Computed values

## amorphous SiO2 film surface with an areal OH density of 4.1/nm², reaction O-H* + MoO2Cl2 → O-MoO2Cl* + HCl at a full inhibitor layer of butylphosphonic acid (bound by BuPO3H2 + OH* → PC4H10O3* + H2O; 3.4 per nm²), less one molecule per cell,, in-plane cell area 1.45 nm², pressure of the gas 10 Pa
transition-state theory on rev-vdW-DF2//r²SCAN+rVV10 results
remark: not checked against measurements; an unconfirmed saddle; one patch of a glass that a learned potential made; the slab has a lower form; with estimated vibrations
base-10 logarithm of the unimolecular rate constant from the adsorbed state in s⁻¹ at 400 °C: 5.2

## amorphous Si3N4 film surface with NH2 and NH site densities of 4.3 and 4.3 nm⁻², respectively, reaction N-H* + HfCp(NMe2)3 → N-Hf(C5H5)(NMe2)2* + HNMe2 (HfCp(NMe2)3 = (cyclopentadienyl)tris(dimethylamido)hafnium) at a full inhibitor layer of pivalic acid (bound by tBuCOOH + NH2* → C5H9O2* + NH3; 3.4 per nm²), in-plane cell area 1.16 nm², pressure of the gas 10 Pa
transition-state theory on optB88-vdW//r²SCAN+rVV10 results
remark: not checked against measurements; from a constrained structure, not a true saddle; its edge-sharing tetrahedra may be unusually reactive; one patch of a glass that a learned potential made; the slab has a lower form; with estimated vibrations
base-10 logarithm of the unimolecular rate constant from the adsorbed state in s⁻¹ at 250 °C: -90.1

## amorphous Al2O3 film surface with an areal OH density of 7.2/nm², reaction Mo(CO)6 → Mo(CO)5* + CO at a full inhibitor layer of butanoic acid (bound by nPrCOOH + OH* → C4H7O2* + H2O; 4.5 per nm²), less one molecule per cell,, in-plane cell area 1.11 nm², pressure of the gas 10 Pa
transition-state theory on HSE06-D3(BJ)//r²SCAN+rVV10 results
remark: not checked against measurements; an unconfirmed saddle; one patch of a glass that a learned potential made; the reference layer relaxed to a lower form; the slab has a lower form; with estimated vibrations
base-10 logarithm of the unimolecular rate constant from the adsorbed state in s⁻¹ at 250 °C: -8.9